Calculated properties

With r2SCAN, we obtain for Au substituting for Zn in Ti2CoZn (P4/mmm) (1 in 8) a lattice constant a of 3.039 Å, a lattice constant c of 6.270 Å, a mean distance from the doped site to its 14 nearest neighbours of 2.900 Å and a change in volume per atom of 3.238 %.
Calculations on V$_{3}$W$_{3}$Ge$_{2}$(10$\bar{1}$0) (R32, rhombohedral) (film thickness 9.8 Å) with r2SCAN yield a calculated band gap of 0.00 eV.
Calculations on Cs$_{2}$SnBrCl$_{3}$I$_{2}$ (Fmm2, orthorhombic) with PBEsol yield a mean electron effective mass of 0.35 m_e.
With HSE12s, we obtain for RbKAg$_{2}$Te$_{2}$(11$\bar{2}$0) (P$\bar{3}$m1, trigonal) (film thickness 11.8 Å) (remark: doubtful: it includes the strain energy of another functional's geometry) a surface energy of 0.32 J/m2.